Relaxed structures from a DFT study of Ti on Si's site at the Si core of the 90° Shockley partial in SiC (F-43m)

They can include metastable forms and reference structures, such as a clean host or a free molecule. Learned potentials proposed many of the starting structures, and made any amorphous part.

The defect in the dipole's cell (C288Si287Ti, charge +1, net moment 1 μB), relaxed in r2SCAN:
576
Lattice="15.0888 -15.1411 0.0158 16.9147 15.1411 -0.0209 0 0 12.3218" pbc="T T T"
C 12.055 -10.417 0.01
Si 13.836 -9.779 0.009
C 8.446 -7.882 0.017
C 13.826 -7.884 0.006
Si 15.609 -7.254 0.005
C 15.649 -5.364 0.005
C 20.929 -5.379 0.006
Si 22.702 -4.785 0.022
Si 6.599 -4.697 0.012
Si 17.436 -4.733 0.003
C 22.755 -2.9 0.023
C 27.845 -2.918 0.007
C 6.426 -2.812 0.01
C 12.212 -2.828 0.002
C 17.543 -2.844 0
Si 2.865 -2.196 0.011
Si 14.045 -2.203 0.002
C 2.611 -0.306 0.028
C 14.291 -0.316 0.004
Si 0.802 0.324 0.001
Si 5.998 0.409 0.013
C 16.276 2.211 -0.003
C 27.267 2.157 0.005
Si 18.08 2.843 -0.006
Si 29.042 2.828 -0.007
Si 12.822 2.895 -0.002
C 18.152 4.733 0
C 23.549 4.683 0.028
C 12.863 4.76 0.004
Si 25.352 5.329 0.005
Si 14.628 5.377 0.002
Si 19.95 5.354 0.004
C 9.339 7.242 -0.003
C 14.634 7.253 0.005
C 19.966 7.252 0.002
Si 11.104 7.853 0.019
Si 16.4 7.887 0
Si 21.755 7.884 0.007
C 11.082 9.714 0.047
C 16.362 9.774 -0.004
C 21.728 9.786 -0.003
Si 12.827 10.355 0.005
Si 18.125 10.408 -0.007
C 18.025 12.298 -0.015
Si 14.469 12.906 -0.018
Si 10.915 0.487 0.127
Si 23.544 2.756 0.065
Si 24.524 -2.324 0.17
C 25.057 -0.5 0.606
Si 8.787 0.513 1.169
C 26.591 -0.494 1.316
C 13.051 -12.937 1.546
Si 14.81 -12.294 1.55
C 14.738 -10.406 1.548
C 20.026 -10.357 1.534
Si 16.503 -9.768 1.547
C 11.134 -7.892 1.549
C 16.492 -7.883 1.545
C 21.776 -7.88 1.538
Si 12.933 -7.258 1.548
Si 23.546 -7.291 1.55
Si 18.261 -7.247 1.544
C 12.973 -5.356 1.549
C 18.295 -5.367 1.543
C 7.558 -5.294 1.548
Si 20.069 -4.751 1.545
Si 9.392 -4.681 1.524
Si 14.778 -4.732 1.547
C 20.152 -2.868 1.539
C 9.504 -2.777 1.533
C 14.888 -2.838 1.549
Si 11.365 -2.174 1.545
Si 16.703 -2.205 1.539
C 22.172 -0.381 1.488
C 16.937 -0.318 1.525
Si 18.763 0.312 1.498
Si 30.171 0.311 1.511
C 3.252 2.234 1.534
C 13.643 2.218 1.54
C 18.96 2.2 1.528
C 8.445 2.325 1.466
Si 20.795 2.805 1.533
Si 4.968 2.921 1.516
Si 10.2 2.949 1.524
Si 15.425 2.851 1.539
C 15.493 4.736 1.542
C 20.846 4.71 1.542
C 26.244 4.665 1.539
C 10.218 4.794 1.537
Si 6.693 5.408 1.508
Si 11.989 5.382 1.543
Si 17.275 5.368 1.54
C 17.289 7.259 1.541
C 22.669 7.253 1.549
Si 13.748 7.873 1.547
Si 19.07 7.89 1.54
C 13.713 9.748 1.548
C 19.039 9.787 1.536
Si 15.462 10.394 1.536
Si 20.817 10.43 1.536
C 15.369 12.28 1.524
Si 17.105 12.929 1.524
C 16.888 14.821 1.518
Si 11.132 -9.808 1.552
Si 7.548 -7.233 1.559
C 23.543 -5.445 1.558
Si 25.292 -4.838 1.625
C 3.804 -2.811 1.565
Si 21.927 -2.271 1.553
Si 26.965 -2.33 1.554
Si 5.581 -2.144 1.57
C 5.316 -0.251 1.606
C 11.74 -0.304 1.589
Si 13.498 0.329 1.557
Si 3.46 0.351 1.562
Si 26.268 2.726 1.552
Si 22.655 5.328 1.567
C 11.988 7.242 1.556
C 25.264 -2.995 1.715
C 24.384 2.107 1.656
Si 23.921 0.232 1.868
C 9.079 -0.276 2.913
Si 8.616 -2.12 3.034
C 29.278 -0.337 3.01
Si 21.342 0.269 3.018
Si 27.4 0.264 2.963
Si 7.576 2.956 3.014
C 7.578 4.803 3.043
C 15.712 -12.926 3.089
Si 17.457 -12.28 3.091
C 12.051 -10.425 3.089
C 17.393 -10.399 3.087
Si 13.833 -9.784 3.087
Si 19.145 -9.752 3.082
C 8.444 -7.886 3.097
C 13.826 -7.889 3.087
C 19.131 -7.884 3.083
Si 15.609 -7.256 3.085
Si 20.895 -7.27 3.08
Si 10.243 -7.244 3.09
C 15.65 -5.367 3.085
C 20.905 -5.415 3.084
C 10.27 -5.324 3.085
Si 22.671 -4.844 3.091
Si 12.093 -4.713 3.092
Si 17.435 -4.734 3.083
Si 6.655 -4.641 3.091
C 22.678 -3.019 3.089
C 27.848 -2.904 3.102
C 12.194 -2.812 3.108
C 17.54 -2.847 3.08
C 6.648 -2.668 3.086
Si 2.857 -2.199 3.093
Si 14.04 -2.198 3.095
Si 19.33 -2.222 3.077
C 2.623 -0.306 3.091
C 14.294 -0.311 3.108
C 19.547 -0.334 3.056
Si 0.816 0.325 3.072
Si 16.107 0.325 3.083
Si 10.865 0.353 3.091
C 11.012 2.238 3.06
C 16.283 2.212 3.077
C 21.658 2.157 3.096
C 27.243 2.162 3.064
C 5.821 2.352 3.064
Si 18.087 2.842 3.072
Si 29.031 2.817 3.06
Si 12.79 2.857 3.075
C 12.845 4.735 3.083
C 18.158 4.736 3.078
C 23.546 4.681 3.129
Si 25.352 5.325 3.087
Si 9.342 5.403 3.072
Si 14.619 5.364 3.081
Si 19.957 5.358 3.082
C 14.628 7.244 3.085
C 9.338 7.252 3.082
C 19.977 7.265 3.08
Si 11.108 7.848 3.101
Si 16.396 7.882 3.081
Si 21.772 7.904 3.085
C 11.091 9.699 3.129
C 16.359 9.77 3.077
C 21.764 9.831 3.075
Si 12.827 10.358 3.094
Si 18.122 10.406 3.074
C 18.02 12.296 3.067
Si 14.463 12.915 3.056
Si 5.989 0.509 3.189
Si 23.533 2.757 3.185
Si 24.358 -2.348 3.267
C 23.845 -0.514 3.731
Si 8.117 0.519 4.27
C 22.306 -0.501 4.404
C 26.733 -0.382 4.547
C 13.037 -12.94 4.622
Si 14.805 -12.3 4.627
C 14.734 -10.411 4.628
C 20.029 -10.361 4.629
Si 11.151 -9.787 4.631
Si 16.501 -9.772 4.627
C 11.145 -7.882 4.627
C 16.49 -7.887 4.626
C 21.778 -7.878 4.621
Si 12.939 -7.254 4.627
Si 18.259 -7.251 4.623
Si 23.547 -7.281 4.637
Si 7.545 -7.235 4.637
C 12.98 -5.358 4.626
C 18.29 -5.374 4.624
C 23.545 -5.429 4.644
C 7.552 -5.301 4.633
Si 20.063 -4.765 4.622
Si 9.371 -4.675 4.627
Si 14.783 -4.733 4.625
C 20.139 -2.892 4.62
C 3.811 -2.827 4.624
C 14.897 -2.843 4.627
C 9.408 -2.739 4.634
Si 21.91 -2.328 4.611
Si 26.959 -2.273 4.632
Si 5.584 -2.155 4.627
Si 16.707 -2.205 4.622
C 16.937 -0.318 4.62
Si 3.419 0.346 4.641
Si 13.445 0.341 4.643
Si 18.743 0.316 4.602
Si 30.149 0.308 4.57
C 3.254 2.233 4.619
C 13.633 2.221 4.62
C 18.947 2.206 4.616
C 8.433 2.322 4.552
Si 15.424 2.849 4.616
Si 20.776 2.82 4.621
Si 26.338 2.805 4.637
Si 4.976 2.917 4.621
Si 10.193 2.908 4.595
C 15.492 4.735 4.621
C 20.839 4.721 4.627
C 26.28 4.71 4.622
C 10.213 4.768 4.608
Si 22.648 5.34 4.649
Si 6.696 5.406 4.594
Si 11.983 5.372 4.625
Si 17.275 5.366 4.619
C 11.986 7.235 4.638
C 17.289 7.256 4.62
C 22.665 7.26 4.63
Si 13.747 7.867 4.627
Si 19.071 7.886 4.62
C 13.716 9.741 4.627
C 19.038 9.782 4.613
Si 15.461 10.396 4.616
Si 20.817 10.421 4.614
C 15.367 12.285 4.603
Si 17.106 12.93 4.603
C 16.887 14.823 4.584
Si 25.302 -4.826 4.683
C 25.278 -2.975 4.739
Si 11.306 -2.165 4.652
C 5.19 -0.283 4.677
C 11.573 -0.274 4.688
C 24.557 2.141 4.741
Si 24.988 0.258 4.953
C 7.828 -0.287 5.987
Si 21.515 0.26 6.048
Si 8.328 -2.151 6.102
C 19.635 -0.337 6.102
C 29.36 -0.341 6.125
Si 27.565 0.262 6.081
C 21.69 2.158 6.137
C 5.87 2.26 6.146
Si 7.582 2.942 6.104
C 7.577 4.792 6.129
Si 9.343 5.39 6.148
C 18.032 12.3 6.146
Si 14.468 12.906 6.143
C 15.709 -12.926 6.168
Si 17.454 -12.28 6.171
C 12.056 -10.42 6.171
C 17.394 -10.396 6.167
Si 13.836 -9.781 6.17
Si 19.145 -9.738 6.162
C 8.445 -7.882 6.178
C 13.827 -7.887 6.168
C 19.137 -7.867 6.163
Si 15.61 -7.255 6.166
Si 20.906 -7.251 6.161
Si 10.245 -7.248 6.166
C 15.651 -5.365 6.166
C 20.929 -5.38 6.166
C 10.278 -5.333 6.154
Si 22.702 -4.785 6.183
Si 6.604 -4.699 6.173
Si 12.097 -4.722 6.163
Si 17.437 -4.733 6.163
C 22.755 -2.9 6.184
C 27.844 -2.918 6.168
C 6.529 -2.803 6.168
C 12.201 -2.827 6.162
C 17.546 -2.844 6.161
Si 2.876 -2.198 6.171
Si 14.042 -2.202 6.163
Si 19.343 -2.22 6.152
C 2.624 -0.308 6.186
C 14.288 -0.315 6.164
Si 0.807 0.324 6.16
Si 16.095 0.324 6.152
Si 6.044 0.372 6.188
C 16.275 2.212 6.158
C 27.267 2.156 6.166
C 11.06 2.341 6.152
Si 18.08 2.844 6.155
Si 23.544 2.756 6.226
Si 29.042 2.827 6.154
Si 12.824 2.899 6.159
C 18.153 4.734 6.161
C 23.549 4.683 6.189
C 12.863 4.762 6.165
Si 25.352 5.329 6.166
Si 14.629 5.378 6.163
Si 19.95 5.355 6.165
C 9.34 7.242 6.158
C 14.635 7.254 6.166
C 19.967 7.254 6.163
Si 11.104 7.853 6.18
Si 16.401 7.888 6.16
Si 21.757 7.887 6.168
C 11.081 9.714 6.208
C 16.364 9.775 6.156
C 21.733 9.791 6.158
Si 12.827 10.355 6.166
Si 18.128 10.409 6.154
Si 24.524 -2.324 6.331
Si 10.929 0.501 6.275
C 25.057 -0.5 6.767
Si 8.788 0.514 7.354
C 26.59 -0.494 7.477
C 9.414 -2.736 7.605
C 22.172 -0.381 7.649
C 8.443 2.32 7.629
C 13.052 -12.937 7.706
Si 14.811 -12.295 7.71
C 14.738 -10.407 7.709
C 20.028 -10.363 7.69
Si 11.133 -9.81 7.712
Si 16.504 -9.769 7.707
C 11.135 -7.894 7.706
C 16.493 -7.884 7.705
C 21.775 -7.879 7.698
Si 12.934 -7.259 7.707
Si 23.546 -7.291 7.711
Si 7.546 -7.234 7.721
Si 18.262 -7.247 7.704
C 12.975 -5.358 7.706
C 18.295 -5.367 7.704
C 23.543 -5.445 7.719
C 7.553 -5.297 7.71
Si 20.07 -4.751 7.706
Si 9.373 -4.671 7.671
Si 14.78 -4.732 7.705
C 20.153 -2.868 7.7
C 3.825 -2.812 7.717
C 14.892 -2.839 7.704
Si 21.927 -2.271 7.714
Si 26.965 -2.33 7.715
Si 11.341 -2.164 7.686
Si 16.706 -2.205 7.698
Si 5.61 -2.148 7.731
C 11.729 -0.298 7.746
C 16.936 -0.318 7.685
Si 3.469 0.349 7.722
Si 13.496 0.335 7.715
Si 18.764 0.312 7.658
Si 30.171 0.311 7.67
C 3.257 2.232 7.693
C 13.642 2.221 7.7
C 18.96 2.2 7.688
Si 26.268 2.726 7.712
Si 20.796 2.805 7.694
Si 4.975 2.913 7.676
Si 10.199 2.949 7.69
Si 15.426 2.852 7.7
C 15.493 4.737 7.702
C 20.846 4.71 7.703
C 26.244 4.665 7.7
C 10.217 4.793 7.699
Si 22.654 5.328 7.728
Si 6.693 5.409 7.668
Si 11.989 5.382 7.706
Si 17.275 5.369 7.701
C 11.988 7.242 7.717
C 17.29 7.26 7.702
C 22.668 7.254 7.711
Si 13.748 7.873 7.708
Si 19.071 7.891 7.701
C 13.713 9.748 7.709
C 19.041 9.788 7.697
Si 15.462 10.394 7.697
Si 20.821 10.43 7.697
C 15.369 12.28 7.683
Si 17.106 12.929 7.682
C 16.888 14.821 7.675
Si 25.292 -4.838 7.786
C 5.33 -0.258 7.771
C 24.384 2.107 7.817
C 25.264 -2.995 7.876
Si 23.921 0.232 8.03
C 9.09 -0.274 9.073
Si 27.4 0.264 9.123
C 15.711 -12.926 9.248
C 12.051 -10.425 9.249
C 17.393 -10.399 9.246
Si 13.834 -9.784 9.248
Si 19.144 -9.752 9.24
C 13.826 -7.889 9.246
C 19.131 -7.884 9.242
Si 15.61 -7.256 9.245
Si 20.895 -7.27 9.241
Si 10.243 -7.243 9.242
C 15.65 -5.367 9.244
C 20.905 -5.415 9.246
C 10.269 -5.321 9.224
Si 12.093 -4.712 9.243
Si 17.436 -4.734 9.243
C 22.678 -3.019 9.25
C 12.195 -2.81 9.243
C 17.54 -2.847 9.24
Si 2.856 -2.199 9.245
Si 14.04 -2.197 9.244
Si 19.33 -2.222 9.238
Si 8.616 -2.112 9.181
C 2.616 -0.306 9.243
C 19.547 -0.334 9.216
C 29.279 -0.337 9.17
Si 0.814 0.325 9.229
Si 16.105 0.325 9.242
Si 21.342 0.269 9.179
C 11.013 2.237 9.223
C 16.282 2.212 9.237
C 27.243 2.162 9.225
C 5.817 2.357 9.228
Si 18.087 2.842 9.233
Si 29.031 2.817 9.221
Si 12.79 2.857 9.238
Si 7.572 2.961 9.177
C 12.845 4.735 9.244
C 18.158 4.736 9.239
C 7.576 4.808 9.203
Si 25.352 5.326 9.248
Si 9.341 5.403 9.235
Si 14.619 5.364 9.243
Si 19.957 5.358 9.243
C 14.628 7.244 9.246
C 9.338 7.253 9.243
C 19.977 7.265 9.241
Si 16.396 7.882 9.241
Si 21.772 7.905 9.247
C 16.359 9.769 9.237
C 21.764 9.832 9.238
Si 18.122 10.405 9.234
C 18.019 12.295 9.222
Si 14.464 12.915 9.216
Si 17.456 -12.28 9.251
C 8.445 -7.885 9.258
Si 22.671 -4.844 9.253
Si 6.654 -4.639 9.257
C 27.848 -2.904 9.263
C 6.649 -2.665 9.26
C 14.29 -0.31 9.265
Si 10.864 0.352 9.261
C 21.658 2.157 9.257
Si 23.533 2.757 9.346
C 23.546 4.681 9.289
Si 11.108 7.848 9.263
C 11.091 9.699 9.29
Si 12.827 10.358 9.255
Si 24.358 -2.348 9.428
Si 5.987 0.51 9.364
C 23.845 -0.513 9.892
Si 8.092 0.53 10.412
C 22.306 -0.501 10.565
C 9.492 -2.772 10.706
C 26.734 -0.381 10.708
Si 30.149 0.309 10.73
C 8.433 2.332 10.707
C 16.886 14.824 10.743
C 13.037 -12.94 10.783
Si 14.804 -12.3 10.787
C 14.734 -10.41 10.789
C 20.024 -10.354 10.788
Si 11.151 -9.785 10.79
Si 16.501 -9.771 10.787
C 11.144 -7.878 10.784
C 16.489 -7.886 10.786
C 21.777 -7.877 10.782
Si 12.938 -7.252 10.785
Si 18.259 -7.251 10.783
Si 23.547 -7.281 10.798
Si 7.547 -7.234 10.799
C 12.978 -5.355 10.782
C 18.29 -5.374 10.784
C 23.545 -5.428 10.805
C 7.556 -5.297 10.795
Si 20.063 -4.765 10.784
Si 25.302 -4.826 10.844
Si 9.386 -4.682 10.777
Si 14.781 -4.731 10.784
C 20.138 -2.892 10.781
C 3.789 -2.828 10.777
C 14.893 -2.841 10.783
Si 21.909 -2.328 10.772
Si 26.96 -2.273 10.793
Si 11.332 -2.171 10.796
Si 16.704 -2.205 10.781
Si 5.551 -2.141 10.789
C 5.152 -0.273 10.834
C 16.935 -0.318 10.78
Si 3.402 0.345 10.799
Si 13.442 0.339 10.806
Si 18.742 0.316 10.762
C 3.245 2.235 10.779
C 13.634 2.219 10.781
C 18.947 2.205 10.777
Si 15.423 2.848 10.778
Si 20.776 2.82 10.781
Si 26.339 2.806 10.798
Si 4.964 2.926 10.778
Si 10.192 2.907 10.759
C 15.491 4.734 10.782
C 20.839 4.721 10.788
C 26.28 4.71 10.783
C 10.214 4.768 10.77
Si 22.648 5.34 10.81
Si 6.694 5.408 10.755
Si 11.983 5.372 10.787
Si 17.274 5.365 10.78
C 11.986 7.235 10.799
C 17.288 7.255 10.781
C 22.666 7.26 10.792
Si 13.747 7.867 10.788
Si 19.069 7.885 10.781
C 13.716 9.74 10.788
C 19.035 9.78 10.774
Si 15.461 10.395 10.776
Si 20.812 10.422 10.775
C 15.367 12.285 10.762
Si 17.105 12.931 10.761
C 25.279 -2.975 10.9
C 11.581 -0.279 10.851
C 24.557 2.141 10.902
Si 24.988 0.259 11.114
C 7.74 -0.192 12.129
Si 21.514 0.26 12.208
Si 27.566 0.263 12.242
C 15.705 -12.926 12.33
Si 17.45 -12.279 12.331
C 17.392 -10.394 12.328
Si 19.143 -9.735 12.323
C 19.137 -7.865 12.324
Si 20.906 -7.25 12.323
Si 10.247 -7.248 12.326
C 10.283 -5.336 12.314
Si 12.101 -4.721 12.324
Si 19.341 -2.22 12.313
Ti 8.339 -2.123 12.263
C 19.633 -0.337 12.262
C 29.361 -0.34 12.287
Si 16.094 0.324 12.313
C 21.69 2.159 12.298
C 5.849 2.286 12.305
C 11.063 2.335 12.314
Si 7.575 2.941 12.262
C 7.575 4.793 12.289
Si 9.342 5.39 12.308
